Computed values

At the r²SCAN+DMFT at 600 K with a fixed double counting level, C15b Ni5Zr shows a sensitivity of the electrical resistivity to a factor-of-ten decrease in the assumed scattering rate of 74 %.

At the r²SCAN+DMFT at 600 K with a fixed double counting level, Co5Ti [Cmmm] shows a sensitivity of the electrical resistivity to a factor-of-ten decrease in the assumed scattering rate of 58 %.

At the r²SCAN+DMFT at 600 K with a fixed double counting level, Al8ErFe4 [I4/mmm] shows a sensitivity of the electrical resistivity to a factor-of-ten decrease in the assumed scattering rate of 26 %, a DMFT power factor in the paramagnetic state at 600 K of 0.1 μW/(cm K²) and a κe(600 K) from paramagnetic DMFT of 14.2 W m⁻¹ K⁻¹.

At the r²SCAN+DMFT at 600 K with a fixed double counting level, NiSc [Pm-3m] shows a sensitivity of the electrical resistivity to a factor-of-ten decrease in the assumed scattering rate of 89 %.

According to r²SCAN+DMFT at 600 K, La16Ni8O33 [I-4] has a sensitivity of the electrical resistivity to a factor-of-ten decrease in the assumed scattering rate of 4 % and a κe(600 K) from paramagnetic DMFT of 0.5 W m⁻¹ K⁻¹.

At the r²SCAN+DMFT at 600 K with a fixed double counting level, MnRh4 [I4/m] shows a sensitivity of the electrical resistivity to a factor-of-ten decrease in the assumed scattering rate of 15 %, a DMFT power factor in the paramagnetic state at 600 K of 0.7 μW/(cm K²) and a κe(600 K) from paramagnetic DMFT of 29.6 W m⁻¹ K⁻¹.

At the r²SCAN+DMFT at 600 K with a fixed double counting level, AlFe5Mn2 [R-3m] (double counting: fixed, bands: r2scan, kelvin: 600) shows a sensitivity of the electrical resistivity to a factor-of-ten decrease in the assumed scattering rate of 1 %, a DMFT power factor in the paramagnetic state at 600 K of 0.1 μW/(cm K²) and a κe(600 K) from paramagnetic DMFT of 11.1 W m⁻¹ K⁻¹.

At the r²SCAN+DMFT at 600 K with a fixed double counting level, CaGeMn [P4/nmm] shows a sensitivity of the electrical resistivity to a factor-of-ten decrease in the assumed scattering rate of 7 %, a DMFT power factor in the paramagnetic state at 600 K of 0.0 μW/(cm K²) and a κe(600 K) from paramagnetic DMFT of 2.5 W m⁻¹ K⁻¹.

According to r²SCAN+DMFT at 600 K with a fixed double counting, AlGa2Mn3 [Cmmm] has a sensitivity of the electrical resistivity to a factor-of-ten decrease in the assumed scattering rate of 3 %, a DMFT power factor in the paramagnetic state at 600 K of 0.0 μW/(cm K²) and a κe(600 K) from paramagnetic DMFT of 8.0 W m⁻¹ K⁻¹.

At the r²SCAN+DMFT at 600 K level, CaCoN [P4_2/mmc] (double counting: following, bands: r2scan, kelvin: 600) shows a sensitivity of the electrical resistivity to a factor-of-ten decrease in the assumed scattering rate of 21 %, a DMFT power factor in the paramagnetic state at 600 K of 0.3 μW/(cm K²) and a κe(600 K) from paramagnetic DMFT of 8.9 W m⁻¹ K⁻¹.

At the r²SCAN+DMFT at 600 K with J = 0.3 eV and a fixed double counting level, Fe4Ni5 [I4/mmm] (j: 0.3, double counting: fixed, bands: r2scan, kelvin: 600) shows a sensitivity of the electrical resistivity to a factor-of-ten decrease in the assumed scattering rate of 46 %.

According to r²SCAN+DMFT at 600 K with a fixed double counting, CoGaMn [P-3m1] (double counting: fixed, bands: r2scan, kelvin: 600) has a sensitivity of the electrical resistivity to a factor-of-ten decrease in the assumed scattering rate of 4 %, a DMFT power factor in the paramagnetic state at 600 K of 0.4 μW/(cm K²) and a κe(600 K) from paramagnetic DMFT of 7.9 W m⁻¹ K⁻¹.

At the r²SCAN+DMFT at 600 K with a fixed double counting level, MnSn4 [I4/mmm] shows a sensitivity of the electrical resistivity to a factor-of-ten decrease in the assumed scattering rate of 14 %, a DMFT power factor in the paramagnetic state at 600 K of 0.7 μW/(cm K²) and a κe(600 K) from paramagnetic DMFT of 20.3 W m⁻¹ K⁻¹.